When Sc2AlSi2 [Immm, orthorhombic] is calculated with DFT-r2SCAN, the intrinsic resistivity at 300 K is 19.3 μΩ cm.
When B20 PdAl is calculated with DFT-r2SCAN, the intrinsic resistivity at 300 K is 13.3 μΩ cm.
When NbNiB4 [Cmmm, orthorhombic] is calculated with DFT-PBEsol, the intrinsic resistivity at 300 K is 52.0 μΩ cm.
We ran DFT-r2SCAN on La2AuSi3 [P-6m2] and found that its intrinsic resistivity at 300 K is 49.0 μΩ cm.
We ran DFT-r2SCAN on Hf2TaNbC4 [P2/m] (on the lattice of Ti2TaNbC4) and found that its intrinsic resistivity at 300 K is 12.4 μΩ cm.
When MgV4AlC2 [P-6m2, hexagonal] is calculated with DFT-PBEsol, the intrinsic resistivity at 300 K is 34.0 μΩ cm.
When PdAuAgIn [P42/mmc, tetragonal] is calculated with DFT-PBEsol, the intrinsic resistivity at 300 K is 7.6 μΩ cm.
We ran DFT-r2SCAN on PtGeTe [Pmn21] (remark: doubtful) and found that its intrinsic resistivity at 300 K is 20.0 μΩ cm.